FeMg2BiO6 [R3, #146], temperature: 300
functional: HSE
remark: without scattering by spins
lattice thermal conductivity in its best direction at 300 K by the Boltzmann equation in HSE06: 8.79 W/(m K)
mean lattice thermal conductivity with one isotope of each element at 300 K by the Boltzmann equation in HSE06: 8.15 W/(m K)
lattice thermal conductivity along a at 300 K by the Boltzmann equation in HSE06: 7.79 W/(m K)
lattice thermal conductivity along b at 300 K by the Boltzmann equation in HSE06: 7.79 W/(m K)
lattice thermal conductivity along c at 300 K by the Boltzmann equation in HSE06: 8.79 W/(m K)

ordered HgTe0.75S0.25 [P-43m, #215], temperature: 300
functional: HSE
remark: without scattering by electrons
lattice thermal conductivity in its best direction at 300 K by the Boltzmann equation in HSE06: 0.39 W/(m K)
mean lattice thermal conductivity with one isotope of each element at 300 K by the Boltzmann equation in HSE06: 0.39 W/(m K)
lattice thermal conductivity along a at 300 K by the Boltzmann equation in HSE06: 0.39 W/(m K)
lattice thermal conductivity along b at 300 K by the Boltzmann equation in HSE06: 0.39 W/(m K)
lattice thermal conductivity along c at 300 K by the Boltzmann equation in HSE06: 0.39 W/(m K)

delafossite YCuO2 [R-3m], temperature: 300
functional: HSE
lattice thermal conductivity in its best direction at 300 K by the Boltzmann equation in HSE06: 36.74 W/(m K)
share of the heat-carrying phonons' scattering that is by four-phonon collisions at 300 K by the Boltzmann equation in HSE06: 8.6 %
free path beyond which half of the heat is carried at 300 K by the Boltzmann equation in HSE06: 188.6 nm

CaAl9HfO15(BO3) [P63/m], temperature: 300
functional: HSE
lattice thermal conductivity in its best direction at 300 K by the Boltzmann equation in HSE06: 7.45 W/(m K)
mean lattice thermal conductivity with one isotope of each element at 300 K by the Boltzmann equation in HSE06: 5.62 W/(m K)
share of the heat-carrying phonons' scattering that is by four-phonon collisions at 300 K by the Boltzmann equation in HSE06: 3.7 %
free path beyond which half of the heat is carried at 300 K by the Boltzmann equation in HSE06: 26.7 nm
lattice thermal conductivity along a at 300 K by the Boltzmann equation in HSE06: 4.57 W/(m K)
lattice thermal conductivity along b at 300 K by the Boltzmann equation in HSE06: 4.57 W/(m K)